Simulation summary

the gas-phase reaction Ba(triaz)2 → Ba(triaz) + triaz, triaz: 1,3-diisopropyltriazenido by PBE0-D3(BJ) (remark: not checked against measurements) -> bond dissociation enthalpy, ΔH_298 369.9 kJ mol⁻¹, entropy of reaction at 298 K and 1 bar 223 J/(mol K)
Al2Ba3Ge2 [Immm], structure optimized with r2SCAN, axes chosen so that c > b > a by r2SCAN with spin–orbit coupling + Boltzmann transport with a constant mean free path (remark: the same calculation in r2SCAN missed its lab check; a component's sign depends on the scattering that is assumed; so anisotropic that a polycrystal's value can lie far from the mean) -> ordinary Hall effect (OHE) coefficient in a weak a-axis magnetic field at 295 K (negative for electrons) 28.7 ×10⁻¹⁰ m³/C, ordinary Hall coefficient R0 at 295 K in a weak field parallel to b (negative for electron-like carriers) -17.5 ×10⁻¹⁰ m³/C, low-field ordinary Hall coefficient RH at 295 K for B ∥ c -1.13 ×10⁻¹⁰ m³/C, direction-averaged ordinary low-field Hall coefficient RH at 295 K (negative for electrons) 3.37 ×10⁻¹⁰ m³/C
beta-Si3N4 [P63/m], Mg on Si's site next to a vacancy of N, in its lowest form at each charge by DD-r2SCAN (remark: not checked against measurements) -> relaxation volume in charge state +1 with the Fermi level at the valence band maximum 10.6 Å³, Ω_rel for q = +1 with EF at the conduction-band minimum 12.8 Å³, biaxial strain coefficient of the formation energy ((001) plane, tensile strain positive) in charge state +1, Fermi energy at the valence-band maximum -338 meV/%, lowest slope of formation energy vs. tensile strain among defect orientations, uniaxial stress along [100], charge +1, Fermi level at the valence band maximum -136 meV/%, formation energy change per unit tensile strain under [100] uniaxial stress, highest value over orientations, q = +1, EF at the valence band maximum -31 meV/%
a-GaZnO (Ga:Zn = 1:1), O atom (neighbours Ga at 1.75 Å (which has 3 O), Ga at 1.78 Å (4 O); 3.68 Å from the defect) at an O vacancy holding one H (charge 0; as H on metal; the missing O was bonded to 2 Ga and 2 Zn; nearest metals Zn at 1.9 Å, Ga at 2.1 Å, Ga at 2.1 Å, Zn at 2.3 Å and Zn at 3.2 Å) by LAK on r2SCAN geometries (remark: a learned potential made the glass; this form is never the stable one in HSE06) -> s contribution to the local spin moment in the PAW sphere 0.004 electrons, p-projected spin density integrated over the atomic PAW sphere 0.138 electrons
Al2O3 on (0001) GaN, interstitial H (charge +1; 3.5 Å into the amorphous Al2O3 from the interface at the N face (000-1) of GaN; nearest its centre are H at 0.0 Å, O at 1.0 Å and O at 1.9 Å) in a stack by PBEsol on HSE06 geometries (remark: atoms' shifts narrowly missed their lab check; one small model of the interface; the glass has partly ordered; includes a wider rearrangement of the stack) -> defect-induced initial-state Al 2p binding-energy shift for one atom 2.6 Å from the defect center (lower-valued of 2 site types at that distance) 0.25 eV, initial-state Al 2p core-level shift (CLS) in binding energy due to the defect for a single atom at 2.6 Å from its centre (higher in value of 2 inequivalent sites there) 0.54 eV, initial-state O 1s XPS shift produced by the defect at a single atomic site 2.8 Å from its center 0.45 eV, initial-state Al 2p XPS shift produced by the defect at a single atomic site 3.0 Å from its center 0.29 eV, initial-state Al 2p XPS shift produced by the defect at a single atomic site 3.1 Å from its center 0.51 eV, defect-induced initial-state Al 2p binding-energy shift for one atom 3.2 Å from the defect center (lower-valued of 2 site types at that distance) 0.46 eV
Cl-covered Si(001)-2×1, reaction Ge2H6(g) + Cl* → GeH3* + GeH3Cl(g) (exchange with a surface group; the two bonds swap partners) at a surface Ge atom next to Ge, 2.36 nm² simulation cell by RPBE//r2SCAN+rVV10 (remark: not checked against measurements; includes a rearrangement after desorption) -> E_des of the gaseous product -1.19 eV
Cp(ads) → cyclo[CCHCHCHCH](ads) + H(ads) on RhAl(110) (Al/Rh termination) by harmonic transition-state theory on optB88-vdW//rev-vdW-DF2 (remark: the same calculation in rev-vdW-DF2 missed its lab check on barriers) -> log10(kf/s⁻¹) at 200 °C 3.7, log10(kf/s⁻¹) at 300 °C 5.4, log10(kf/s⁻¹) at 400 °C 6.5, log10 of the reverse rate constant in s⁻¹ at 300 °C, per site at unit coverages 8.2
amorphous form of InGaZnO4, O atom (bonded to 1 Ga and 3 Zn; 3.96 Å from the defect) at an O vacancy holding one H (charge -1; as H on metal; the missing O was bonded to 3 In and 1 Ga; nearest metals In at 1.6 Å, In at 1.8 Å, In at 2.2 Å, Zn at 3.5 Å and Ga at 3.6 Å) by r²SCAN (remark: such values missed their lab check; a learned potential made the glass; metals trap two of the electrons, and in HSE06 such forms are almost never as stable as charge +1) -> oxygen-17 quadrupolar coupling C_Q 1.06 MHz, electric field gradient asymmetry parameter 0.68
NHMe2/Ir(111) (bare surface), molecular adsorption, coverage 0.98 nm⁻² by r2SCAN+rVV10 -> net Bader charge of the adsorbate 0.21 e, Δφ upon adsorption -1.27 eV
supported Ti_2 cluster on bare α-Al2O3(0001), lowest total energy among the structures sampled, no cluster-surface reaction by HSE06+D3(BJ)//r2SCAN+rVV10 (remark: the same calculation in r2SCAN+rVV10 missed its lab check) -> Eb/n relative to isolated adatoms (positive = attractive) 0.24 eV, energy cost of splitting off one atom as an isolated adatom 0.48 eV, cluster binding energy per atom with respect to atoms in vacuum (> 0 if bound) 3.61 eV
gaseous GaMe2(OPh), name: dimethyl(phenoxo)gallium by binary-encounter-Bethe (BEB) theory on Hartree-Fock orbitals with an ωB97M-V threshold (remark: not checked against measurements) -> 70 eV total electron ionisation (EI) cross-section 22.4 Å², 100 eV total electron ionisation (EI) cross-section 22.0 Å², 200 eV total electron ionisation (EI) cross-section 17.8 Å², 500 eV total electron ionisation (EI) cross-section 10.7 Å², 1000 eV total electron ionisation (EI) cross-section 6.58 Å²
dried a-SiO2 with strained, exposed Si atoms and 1.4 free OH groups per nm², O atom (bonded to H and O; donating an H bond to O) of intact adsorbed H2O2, adsorbed at an areal density of 0.69/nm² by r2SCAN on r2SCAN+rVV10 geometries (remark: one small patch, and a learned potential made the glass; the surface is metastable, as it has a lower form) -> O Bader charge (ground state) -0.59 e
native oxide of molybdenum, modeled as amorphous MoO3 with 4.1 OH per nm², reaction O-[C3H9Si]* + Hf(NMe2)4 → O-Hf(NMe2)3* + [C3H9Si]NMe2 (Hf(NMe2)4 = tetrakis(dimethylamido)hafnium) at a full inhibitor layer of (dimethylamino)trimethylsilane (bound by SiMe3(NMe2) + H* → SiC3H9* + C2H7N; 2.7 per nm²), 1.46 nm² periodic slab model by rev-vdW-DF2//r2SCAN+rVV10 (remark: not checked against measurements; one patch of a glass that a learned potential made) -> energy change of reaction from isolated reactants to adsorbed products 0.36 eV
a-InGaO (In:Ga = 1:1), Ga atom (bonded to 4 O; 3.78 Å from the defect) at an O vacancy holding one H (charge +1; as H on metal; the missing O was bonded to 3 In; nearest metals In at 2.0 Å, In at 2.2 Å, In at 2.5 Å, Ga at 3.4 Å and In at 3.4 Å) by r²SCAN (remark: such values missed their lab check; a learned potential made the glass) -> nuclear quadrupole coupling constant C_Q of ⁷¹Ga 33.6 MHz, electric field gradient asymmetry parameter 0.39
(2×1)-reconstructed Si(100) surface with each dimer capped by one NH2 and one H and all NH2 on the same side of the row, loss peak (mostly the scissor of NH2 bonded to Si) in the infrared difference spectrum (after less before, reacting groups only, field normal to the surface, 20 cm-1 line width) of the step N-H* + HfCl4 → N-HfCl3* + HCl, slab model with a cell area of 1.2 nm² by r2SCAN+rVV10 (remark: the product may have lower forms) -> harmonic frequency ω 1568 cm⁻¹
bulk ZnF2 [P42/mnm], etch reaction ZnF2(s) + TMEDA(g) → ZnF2(TMEDA)(g) (TMEDA = tetramethylethylenediamine) by r2SCAN+rVV10 -> overall reaction energy per removed atom 0.91 eV
anatase polymorph of TiO2 with substitution of 1 Ti by Dy and 1 O by F in every 8 formula units, lowest-energy configuration found, zero stress, space group Cm, ideal anatase axes with a ≤ b by r2SCAN+rVV10 (remark: not checked against measurements; the anatase cell is probably only metastable; the cell is polar, so this may be a frozen ferroelectric's response; includes local shifts around the defects) -> formal-charge ionic polarization 5.1 μC cm⁻²
bare Co(0001) slab, reaction HfCp(NMe2)3 → Hf(NMe2)3* + C5H5* (HfCp(NMe2)3 = (cyclopentadienyl)tris(dimethylamido)hafnium), at a gas pressure of 10 Pa, in a 0.84 nm² simulation cell by transition-state theory on optB88-vdW//r2SCAN+rVV10 (remark: r2SCAN+rVV10 missed its lab check on sticking probabilities; crowded by its periodic images; from a constrained structure, not a true saddle; with estimated vibrations) -> log10 of the net rate per site in s⁻¹ at 150 °C, ignoring competing reactions 4.1, log10 of the net rate per site in s⁻¹ at 250 °C, ignoring competing reactions 4.1, log10 of the net rate per site in s⁻¹ at 350 °C, ignoring competing reactions 4.0, log10 of the net rate per site in s⁻¹ at 450 °C, ignoring competing reactions 3.1
O3 on an unsupported h-BN monolayer, molecular adsorption, coverage 0.74 nm⁻² by r2SCAN+rVV10 -> net Bader charge of the adsorbate -0.08 e, change in vacuum level on adsorption 0.05 eV
bare W(110) slab, reaction C2H5O* + H2 → EtOH + H* at a full inhibitor layer of ethanol (bound by EtOH → C2H5O* + ½ H2; 6.7 per nm²), 1.48 nm² periodic slab model by r2SCAN+rVV10 (remark: this method missed its lab check on layers' densities and losses; a barrierless path may exist; the saddle may be that of another motion) -> apparent barrier (transition state vs. separated reactants) 0.42 eV, largest barrier from a minimum on the path itself 1.71 eV
amorphous 4:2:3 indium-gallium-zinc oxide, O atom (neighbours Zn at 1.87 Å (which has 4 O), Zn at 1.99 Å (4 O), In at 2.03 Å (4 O)), pristine, quenched model 3, 1 eV broadening, energies calibrated against the measured ZnO peak by r2SCAN with a full core hole (remark: not checked against measurements; a learned potential made the glass) -> oxygen K-edge photoabsorption cross section at peak 1 of 3 0.87 Mb, O K-edge XANES peak height (absolute cross section, 2nd of 3 peaks) 0.72 Mb, σ_peak (O K-edge XAS, peak 3 of 3) 0.42 Mb
Ge(100)-(2×1), with one H on each dimer atom, reaction Ge-H* + MoO2Cl2 → Ge-MoO2Cl* + HCl (ligand exchange on a hydrogen-ended surface), 1.28 nm² cell by transition-state theory on r2SCAN+rVV10 (remark: not checked against measurements) -> decadic logarithm of the rate per available site in 1/s, from the gas phase over the barrier, at 1 Torr and 100 °C -7.5, decadic logarithm of the rate per available site in 1/s, from the gas phase over the barrier, at 1 Torr and 200 °C -5.7, decadic logarithm of the rate per available site in 1/s, from the gas phase over the barrier, at 1 Torr and 300 °C -4.4, decadic logarithm of the rate per available site in 1/s, from the gas phase over the barrier, at 1 Torr and 400 °C -3.5, log10 of the rate constant in s⁻¹ from the adsorbed state at 100 °C -1.3, log10 of the rate constant in s⁻¹ from the adsorbed state at 200 °C 1.6
the gas-phase reaction HfCpCl3 + SiH3OH → Hf(OSiH3)CpCl2 + HCl, second reactant: a molecular model of a lone silanol, in its smallest model; surface modeled: silica by ωB97X-D3(BJ) -> new Hf–O bond length in the first product 1.93 Å, MBO(Hf–O) for the new bond in the first product 1.04, Hirshfeld atomic charge of hafnium in product 1 0.64 e, d(H–Cl) of the new bond in the second product 1.28 Å, Mayer bond order (MBO) of the newly formed H–Cl bond in the second product 0.99
regular Hf-O bond near the a-HfO2/a-InGa3Zn2O8 interface, 1.6 Å into the amorphous HfO2 from interface 2, total charge 0, reaction: Hf-O + H2 → Hf-H + H-O by r2SCAN+rVV10 (remark: one path at one site in one model; not checked against measurements) -> activation energy of the forward reaction 0.89 eV, reverse barrier 0.30 eV, energy of the final state relative to the initial state 0.58 eV
abstraction reaction WO2Cl2 + CH3 → WO2Cl + CH3Cl in the gas phase by PBE0-D3(BJ)//ωB97X-D3(BJ) (remark: the same calculation in ωB97M-V missed its lab check on activation energies; the saddle lies below the separated products; strong spin-orbit coupling is left out) -> ΔH‡ (298 K, doublet path, vs. separated reactants) 48.7 kJ mol⁻¹
perovskite-phase SrTiO3 with Si occupying 1 of the Ti sites in 4 formula units, SG P4/m, σij = 0, pseudocubic a ≤ b ≤ c by r2SCAN+rVV10 (remark: this method missed its lab check; omits the quantum motion that keeps real SrTiO3 non-polar) -> soft-mode frequency ωs in the a direction 111 cm⁻¹, soft-mode frequency along the b axis 111 cm⁻¹, soft-mode frequency along the c axis 154 cm⁻¹, soft-mode fraction of the ionic dielectric constant along a 0.31, Δε_soft/ε_ion along b 0.31, soft-mode fraction of the ionic dielectric constant along c 0.53
gas-phase electron-impact dissociative ionization e + CF3SH → CF2SH⁺ + F + 2e, parent molecule: trifluoromethanethiol by CCSD(T)//ωB97X-D3(BJ) (remark: not checked against measurements) -> thermodynamic threshold energy at 0 K 12.79 eV
fcc Cu, tantalum substitutional by PBEsol (remark: this method missed its lab check) -> elastic dipole P, with Pij = P δij (positive for expansion of the host) 8.0 eV
cubic diamond (C), magnesium substitutional, charge +1, spin 3/2, about Td symmetry, nucleus: C with 4 C at 1.52 to 1.54 Å, 3.69 Å from the atom with the most spin, mean of 12 alike by r2SCAN on HSE06 geometries (remark: in a test radical the isotropic part was over 25% off the all-electron value) -> ¹³C isotropic hyperfine parameter a_iso 2.09 MHz, b(¹³C) (where A∥ = a + 2b) 0.63 MHz
polar orthorhombic (Pca2_1) Hf0.5Zr0.5O2, Al on 12.5% of cation sites, Ti on 6.25% of cation sites, compensating O vacancies on 3.12% of O sites, unstressed, one Hf13Zr13Al4Ti2O62 special quasi-random structure, single-domain, long axis labelled 1, positive 3 along the polarization relative to the fluorite parent phase by LDA (remark: not checked against measurements; a more distorted form of the stress-free polar phase is lower) -> C11 277 GPa, C22 277 GPa, C33 322 GPa, C23 92 GPa, C13 67 GPa, C12 95 GPa
stack of HfO2 (monoclinic, (010) orientation) between TiN(001) electrodes with its oxygen content raised by 7.5 atoms/nm², O atom (bonded to 3 Hf at 2.04 to 2.11 Å; 2.5 Å from the defect's centre; 4.0 Å into the monoclinic HfO2(010) from the electrode's outer plane) at F on O's site (1.6 Å into the monoclinic HfO2(010) from the electrode's outer plane) in a stack by LAK ΔSCF on r2SCAN geometries (remark: atoms' shifts narrowly missed their lab check; one small model of the interface) -> EB(O 1s, with defect) − EB(O 1s, same atom without defect) 0.24 eV
the gas-phase dissociative electron attachment e⁻ + HfF4(py) → HfF3(py)⁻ (rearranged) + F, py: pyridine by PBE0-D3(BJ)//ωB97X-D3(BJ) (remark: not checked against measurements) -> thermodynamic threshold energy at 0 K 4.87 eV